Zn4Cd2S5Se (space group R3m, No. 160) by Stillinger-Weber (force field) -> bulk modulus 80 GPa
Lu2CS (space group P6_3/mmc, No. 194) by PET-MAD-S 1.6 (machine-learned potential) -> bulk modulus 113 GPa
VW2C2 (space group Immm) by SevenNet-l3i5 (machine-learned potential) -> bulk modulus 267 GPa
Zn3Ni2Sr (space group P6/mmm, No. 191) by PET-OMat-S (machine-learned potential) -> bulk modulus 78 GPa
AgLaZnCa (space group P4mm, No. 99) by hybrid DFT (HSE06) -> bulk modulus 38 GPa
WZrB4 (space group Immm, No. 71) by DFT (r2SCAN) -> bulk modulus 288 GPa
PbSiS2Se2 (space group C2, No. 5) by DFT (r2SCAN) -> bulk modulus 17 GPa
Zn4STe3 (space group I-42m) by DFT (PBEsol) -> bulk modulus 56 GPa
ordered ZrSe0.75S1.25 (space group Cm, No. 8) by HSE06+D3(BJ) -> bulk modulus 44 GPa
Zn2PdLaCa (space group Imm2, No. 44) by DFT (PBEsol) -> bulk modulus 62 GPa
SrMgPdSi2 (space group I-4m2) by PET-OMat-S (machine-learned potential) -> bulk modulus 71 GPa
FrAsN2 (space group Fd-3m) by LDA+SOC -> bulk modulus 122 GPa